Simulation summary

With HSE06, we obtain for a V_N center in ordered Sc0.125Ga0.875N in Cm (site 2a at 0.76 0 0.65) (remark: further charges may be stable) a zero-phonon transition energy for electron capture by the q = +2 defect of 2.64 eV, a relaxation energy E_rel (electron capture, initial charge +2) of 0.85 eV, an average phonon energy for electron capture in charge state +2 of 43 meV, a lower-bound Huang-Rhys factor for capture of an electron by the defect with charge +2 of 19.9, a classical electron capture barrier for charge state +2 of 0.94 eV and a luminescence peak if a centre of charge +2 captures an electron radiatively of 1.78 eV. With r2SCAN with HSE06 band edges, we obtain for S on F's site in BaSr3F8 in Pm-3m (remark: further charges may be stable) an unpaired electron count at charge +3 of 0.00, an unpaired electron count at charge +2 of 1, an unpaired electron count at charge +1 of 0.00, an unpaired electron count at charge 0 of 1 and an unpaired electron count at charge -1 of 0.00. Calculations on a Mg_Y center in YAg2GaS4 in P1 (site 1a at 0.38 0.59 0.97, in the growth that favours it most) with r2SCAN with HSE06 band edges yield a formation energy (EF = Eg/2) of 0.14 eV. With r2SCAN, we obtain for a random alloy of Al3.5Ru0.5C3 in R-3m a formation energy from the elements of 0.0 eV per atom.